Calculated properties

When orthorhombic ScCuOSe (space group Pmm2, #25) is calculated with GGA-PBE, the G_VRH is 42.92 GPa, the Hill Young's modulus E_H is 109.9 GPa, the Poisson's ratio (Hill) is 0.280, the polycrystalline longitudinal elastic wave velocity v_l is 5.229 km/s and the aggregate shear-wave velocity V_S is 2.889 km/s. When SnO2 (space group P3221) (on the lattice of TiO2) is calculated with MACE-MPA-0 (machine-learned potential), the G_VRH is 4.32 GPa, the Hill Young's modulus E_H is 10.54 GPa, the single-crystal elastic constant C11 is 17.27 GPa, the single-crystal elastic constant C12 is 5.33 GPa, the single-crystal elastic constant C13 is -0.61 GPa and the single-crystal elastic constant C33 is 15.10 GPa. Measurements on unstrained SnO2 (P42/mnm) find a shear modulus of 101.7 GPa and a Young's modulus of 236 GPa (298 K).